NaCrGe2O6 pyroxene, temperature: 300, mass of: Na, mass: 7.0 by Boltzmann equation in r²SCAN+U, with Na's mass set to 7 -> mean phonon Γ/ω at room temperature (r2SCAN+U BTE, atomic mass of one species altered) 2.31 %, κ_C/(κ_P + κ_C) at room temperature (phonon BTE, r2SCAN+U, mass substitution on one element) 8.13 %, relative contribution of four-phonon processes to the scattering of heat-carrying modes at room temperature, from the r²SCAN+U Boltzmann transport equation with the atomic mass of one element modified 17.5 %, Λ_50 at room temperature (phonon BTE, r2SCAN+U, mass of one element changed) 31.2 nm